Simulation summary

binary-encounter-Bethe (BEB) theory on Hartree-Fock orbitals with an ωB97M-V threshold run on gaseous Zr(O)H, name: hydridooxozirconium (remark: not checked against measurements; Hartree-Fock's electronic state may differ from DFT's) finished: peak total electron-impact ionization cross section = 6.98 Å², electron energy at the peak of the ionization cross section = 67 eV
binary-encounter-Bethe (BEB) theory on Hartree-Fock orbitals with an ωB97M-V threshold run on gaseous TaF3Cl, name: chlorotrifluorotantalum (remark: not checked against measurements; Hartree-Fock's electronic state may differ from DFT's) finished: peak total electron-impact ionization cross section = 9.08 Å², electron energy at the peak of the ionization cross section = 98 eV
binary-encounter-Bethe (BEB) theory on Hartree-Fock orbitals with an ωB97M-V threshold run on gaseous Mo(CO)5(PF3), name: pentacarbonyl(trifluorophosphine)molybdenum (remark: not checked against measurements; its ionization threshold is unsure; Hartree-Fock's electronic state may differ from DFT's) finished: peak total electron-impact ionization cross section = 21.9 Å², electron energy at the peak of the ionization cross section = 98 eV
binary-encounter-Bethe (BEB) theory on Hartree-Fock orbitals with an ωB97M-V threshold run on gaseous PbCl2, name: lead dichloride (remark: not checked against measurements; too low, as an outer core shell is left out) finished: peak total electron-impact ionization cross section = 10.5 Å², electron energy at the peak of the ionization cross section = 62 eV